Simulation summary

Calculations on a F–Lu defect pair ($\mathrm{F_{O}}$–$\mathrm{Lu_{Hf}}$) in monoclinic hafnium oxide (P2$_1$/c, no. 14) (in its lowest form at each charge) with HSE06 (remark: the supercell may bias an open shell's anisotropy; not checked against measurements) yield a ΔE$_f$ (q = +1, E$_F$ = E$_{VBM}$) at a hydrostatic volume change ΔV/V$_0$ = -1.5% of 80 meV, a ΔE$_f$ (q = +1, E$_F$ = E$_{VBM}$) at a hydrostatic volume change ΔV/V$_0$ = +1.5% of -105 meV, a change in defect formation energy at -2% biaxial strain in the (001) plane for charge state +1, with the Fermi level at the VBM of 117 meV, a change in defect formation energy at +2% biaxial strain in the (001) plane for charge state +1, with the Fermi level at the VBM of -185 meV, a change in defect formation energy at -1% strain under uniaxial stress along [100], charge state +1, Fermi level at the VBM of 13 meV and a change in defect formation energy at +1% strain under uniaxial stress along [100], charge state +1, Fermi level at the VBM of -22 meV.